Simulation summary

At the DFT-r2SCAN level, an In atom (with a share of the trapped electrons; neighbours O at 2.18, 2.24 and 2.40 Å; nearest metal Ga at 2.77 Å; 2.56 Å from the defect) at an O vacancy holding one H (charge -1; as H on metal; the missing O was bonded to 1 In, 1 Ga and 1 Zn; nearest metals Ga at 1.8 Å, Zn at 2.1 Å, In at 2.6 Å, Zn at 2.7 Å and Zn at 3.3 Å) in non-crystalline InGaZnO₄ (remark: such values missed their lab check, which had only other elements; a learned potential made the glass; it may ionize in a larger cell; metals trap two of the electrons, and in HSE06 such forms are almost never as stable as charge +1; includes a lasting rearrangement of the glass) shows a quadrupole coupling constant C_Q of ¹¹⁵In of -347 MHz and a ηQ of 0.78.